DFT results

Calculations on C₆CoCs₂N₆Rb (P2₁/c) with r2SCAN meta-GGA yield a ΔHf of -0.25 eV/atom. Calculations on Ni5Ga3 (Pbam) with r2SCAN meta-GGA yield a ΔHf of -0.36 eV/atom. With r²SCAN+rVV10, we obtain for C₄H₇InO₅ (Cmcm) a ΔHf of -0.84 eV/atom. With r²SCAN+U, we obtain for Fr2MnF4 (I4/mmm) a ΔHf of -2.94 eV/atom. Calculations on Ga₂Mg₂Pd (C2/m) with r2SCAN meta-GGA yield a ΔHf of -0.41 eV/atom. With r²SCAN+rVV10, we obtain for K₂Sb₂Se₃Te (P1) a ΔHf of -0.74 eV/atom. With r2SCAN meta-GGA, we obtain for Ag₂Ga₃Mg (Pmc2₁) a ΔHf of 0.01 eV/atom. When Mg(NO3)2 (Pa-3) is measured, the formation enthalpy is -0.9105 eV/atom (298 K). With r2SCAN meta-GGA, we obtain for magnesium dinitrate (Pca2₁) a ΔHf of -0.94 eV/atom. Calculations on YbIn2S4 (Cccm) with r2SCAN meta-GGA yield a ΔHf of -1.19 eV/atom. Calculations on MnO₆OsPb (P3̄1c) with r²SCAN+U yield a ΔHf of -1.46 eV/atom. Calculations on Ag₅Cl₈K (P1̄) with r²SCAN+rVV10 yield a ΔHf of -0.86 eV/atom. With r2SCAN meta-GGA, we obtain for Mg₃PtRh₂ (P4/mmm) a ΔHf of -0.63 eV/atom.